Simulation summary

α-cristobalite SiO2(101) with 2.4 OSiMe3 and 2.4 OH per nm², surface C atom (bonded to 3 H, and to F of the adsorbate; 1.5 Å above the adsorbate-free surface's top heavy atom) beside reacted ClF3 (split into CH3Cl (with CH3 from the slab, with no bond to the surface), CH3F (with CH3 from the slab, with no bond to the surface) and 2 × F (on Si)), coverage 0.61 per nm² by r2SCAN+rVV10 (remark: one of several forms of this termination; other products may be lower) → carbon–hydrogen bond length 1.09 Å, interatomic distance of the C-F bond (substrate to adsorbate) 1.40 Å
amorphous Al2O3 with 7.2 F per nm², C atom (bonded to 2 H, O and C) of intact adsorbed EtOH, coverage 0.90 per nm² by r2SCAN+rVV10 (remark: one small patch, and a learned potential made the glass; the surface is metastable, as it has a lower form) → carbon–hydrogen bond length 1.09 Å, carbon–oxygen bond length 1.48 Å, bond distance R(C–C) 1.50 Å, height along the surface normal, measured from the adsorbate-free slab's topmost heavy atom 0.9 Å
bare Ir(111), C atom (in CHO; bonded to H and O, and to Ir of the surface) of reacted HCHO (split into CHO (on Ir) and H (on Ir)), coverage 0.98 per nm² by r2SCAN+rVV10 (remark: other products may be lower) → carbon–hydrogen bond length 1.10 Å, carbon–oxygen bond length 1.25 Å, distance from adsorbate C to the bonded surface Ir atom 1.95 Å, height along the surface normal, measured from the adsorbate-free slab's topmost heavy atom 1.9 Å
clean Cu(111) surface, C atom (in CH3; bonded to 3 H, and to 3 Cu of the surface) of the adsorbed product of the step SiMe3* → SiMe2* + Me* (earlier: SiMe3(NMe2) dissociates at its bond to NMe2), coverage 1.14 per nm² by r2SCAN+rVV10 (remark: the product may have lower forms) → carbon–hydrogen bond length 1.10 Å, distance from C to the nearest surface Cu atom 2.17 Å, longest C–Cu(surf) bond length 2.24 Å, height along the surface normal, measured from the adsorbate-free slab's topmost heavy atom 1.7 Å
bare Si(100), with buckled dimers (p(2×2)), C atom (bonded to H and 2 C; one of 3 alike) of intact adsorbed aniline, coverage 0.85 per nm² by r2SCAN+rVV10 → carbon–hydrogen bond length 1.08 Å, length of the shortest carbon–carbon bond 1.34 Å, longest C–C bond 1.50 Å, height along the surface normal, measured from the adsorbate-free slab's topmost heavy atom 2.2 Å
cubic carbon (C) (space group Fd-3m), C–H defect pair (C_i–H_i), charge +1, Cs symmetry by HSE06 at r2SCAN's lattice → C–H bond length at the defect 1.013 Å
amorphous InGaZnO4 with 6.9 OH per nm², C atom (in C6H17N2OZr; bonded to 2 H, N and C; one of 2 alike) of the adsorbed product of the step O-Zr(NEtMe)3* + H2O → O-Zr(NEtMe)2(OH)* + HNEtMe (earlier: Zr(NEtMe)4 binds at O-H and loses NEtMe as HNEtMe), coverage 0.86 per nm² by r2SCAN+rVV10 (remark: one small patch, and a learned potential made the glass; the surface is metastable, as it has a lower form; the product may have lower forms) → carbon–hydrogen bond length 1.10 Å, carbon–nitrogen bond length 1.45 Å, bond distance R(C–C) 1.52 Å, height along the surface normal, measured from the adsorbate-free slab's topmost heavy atom 2.4 Å
clean Mo(110) surface, C atom (in C6H5S; bonded to H and 2 C, and to Mo of the surface; C-C 1.43 to 1.44 Å, C-surface Mo 2.55 Å; one of 2 alike) of reacted PhSH (split into C6H5S (on Mo) and H (on Mo)), coverage 0.89 per nm² by r2SCAN+rVV10 (remark: other products may be lower) → carbon–hydrogen bond length 1.09 Å, height along the surface normal, measured from the adsorbate-free slab's topmost heavy atom 2.2 Å
pristine CoSi2(111) terminated by a complete Si–Co–Si triple layer, C atom (bonded to H and 2 O) of intact adsorbed HCOOH, coverage 0.91 per nm² by r2SCAN+rVV10 (remark: at best metastable, as a reacted form is lower) → carbon–hydrogen bond length 1.09 Å, d_min(C–O) 1.25 Å, largest bond length d(C–O) 1.28 Å, height along the surface normal, measured from the adsorbate-free slab's topmost heavy atom 2.7 Å
clean Ru(0001) surface, C atom (in C14H17Ru; bonded to H, 2 C and Ru, and to Ru of the surface; one of 2 alike) of the adsorbed product of the step Ru(EtCp)2 → C14H17Ru* + H* (Ru(EtCp)2 dissociates at a C-H bond of an ethyl's CH3), coverage 0.99 per nm² by r2SCAN+rVV10 (remark: the product may have lower forms) → carbon–hydrogen bond length 1.08 Å, length of the shortest carbon–carbon bond 1.45 Å, longest C–C bond 1.46 Å, carbon–ruthenium bond length 2.19 Å, distance from adsorbate C to the bonded surface Ru atom 2.37 Å, height along the surface normal, measured from the adsorbate-free slab's topmost heavy atom 2.4 Å
Si0.5Ge0.5(100)(2×1) surface with one hydrogen atom bonded to each end of every dimer, C atom (in C5H9O2; bonded to H and 2 C) of reacted acetylacetone (enol) (turned into C5H9O2 (with H from the slab, on Si)), coverage 0.82 per nm² by r2SCAN+rVV10 (remark: one random arrangement of the alloy; other products may be lower) → carbon–hydrogen bond length 1.08 Å, length of the shortest carbon–carbon bond 1.34 Å, longest C–C bond 1.50 Å, height along the surface normal, measured from the adsorbate-free slab's topmost heavy atom 2.3 Å
monoclinic HfO2 with a fluorinated (001) face carrying bridging fluorine at an areal density of 7.6 nm⁻², C atom (in C3H9Si; bonded to 3 H and Si; C-Si 1.86 Å; one of 2 alike) of reacted SiMe3Cl (split into C3H9Si (on O) and Cl (on Hf)), coverage 0.95 per nm² by r2SCAN+rVV10 (remark: one of several forms of this termination; the surface is metastable, as it has a lower form; other products may be lower) → carbon–hydrogen bond length 1.09 Å, height along the surface normal, measured from the adsorbate-free slab's topmost heavy atom 2.5 Å